Computed values

## (010)-oriented In2Ga3As3Sb2 surface (Cm, no. 8), 6.4 Å film
vdW-DF2 results
conduction band minimum below the vacuum level: 4.76 eV

## Ti2TeSe6 (C2/m), sheet, 1 layer
r2SCAN+D3(BJ) results
conduction band minimum below the vacuum level: 5.21 eV

## (11-20)-oriented Rb2K2BeAs2 surface (R-3m, no. 166), 14.2 Å film
r²SCAN results
conduction band minimum below the vacuum level: 1.99 eV

## (10-10)-oriented β-Ge3N4 surface (P63/m, no. 176), 13.9 Å film
LAK results
conduction band minimum below the vacuum level: 5.15 eV

## (110)-oriented Sr2Nb2O7 surface (C2/m, no. 12), 5.6 Å film
HSE results
conduction band minimum below the vacuum level: 2.04 eV

## Cd3HgS2Te2 (P3m1), (11-20) surface, 6.5 Å film
r2SCAN+D3(BJ) results
conduction band minimum below the vacuum level: 3.83 eV

## GeAsSe (C2/m, no. 12), 2D form, 5 layers
DFT-LDA results
conduction band minimum below the vacuum level: 4.38 eV

## (110)-oriented Sr3BeN2O surface (P4/mmm, no. 123), 7.9 Å film
GGA-PBEsol results
conduction band minimum below the vacuum level: 1.96 eV

## (111)-oriented Fr2PdBr6 surface (Fm-3m, no. 225), 18.6 Å film
r²SCAN results
conduction band minimum below the vacuum level: 5.24 eV

## CdCl2 (R-3m), sheet, 3 layers
rev-vdW-DF2 results
conduction band minimum below the vacuum level: 4.59 eV

## (11-20)-oriented Ga2NAs surface (R3m, no. 160), 3.6 Å film
DFT-LDA results
conduction band minimum below the vacuum level: 3.71 eV

## GaAlSe3, sheet
HSE results
conduction band minimum below the vacuum level: 3.78 eV